First-principles data

We ran r2SCAN+rVV10 on the (010) surface of Na3SbO4 (P2/c) and found that its specific surface energy is 0.83 J m⁻². When the (22-1) facet of Ta11O2 (P1) is calculated with r²SCAN, the specific surface energy is 2.45 J m⁻². We ran r²SCAN on the (101) facet of SiS2 (I-42d) (remark: may be polar) and found that its specific surface energy is 0.27 J m⁻². When the (010) surface of K2(NO2)(NO3) (Pmn21) is calculated with r²SCAN, the specific surface energy is 0.18 J m⁻². When the (210) surface of TlInCl2 (P213) is calculated with r2SCAN+rVV10, the specific surface energy is 0.29 J m⁻². When the (20-1) surface of Li2Ta5Os3Ir3Al2Sn3 (C2) is calculated with r²SCAN (remark: may be polar), the specific surface energy is 2.40 J m⁻². When the (10-10) surface of Th4Co17Ir3 (P-62m) is calculated with r²SCAN, the specific surface energy is 1.92 J m⁻². When the (051) facet of Al2GaBeGeN5 (C2221) is calculated with r²SCAN, the specific surface energy is 2.36 J m⁻². We ran r²SCAN on the (30-1) surface of Tl2WO6 (P21/c) and found that its specific surface energy is 0.82 J m⁻². We ran r²SCAN on the (100) facet of AlNi2Si (P21) (no spin) and found that its specific surface energy is 1.53 J m⁻². When the (20-21) facet of AlPa2C (P63/mmc) is calculated with r²SCAN, the specific surface energy is 1.23 J m⁻². We ran r²SCAN on the (01-18) surface of Sr2Cd(PO4)2 (R3) and found that its specific surface energy is 0.71 J m⁻². When the (10-11) facet of TiTl2F6 (P-3m1) is calculated with GGA-PBEsol, the specific surface energy is 0.11 J m⁻². We ran r2SCAN+rVV10 on the (121) facet of HgBaSe2 (Pmc21) and found that its specific surface energy is 0.53 J m⁻². When the (211) surface of FeIr8 (I4/mmm) is calculated with r²SCAN, the specific surface energy is 2.78 J m⁻². When the (10-13) facet of TiGa2Se4 (P3m1) is calculated with r²SCAN (remark: may be polar), the specific surface energy is 0.56 J m⁻².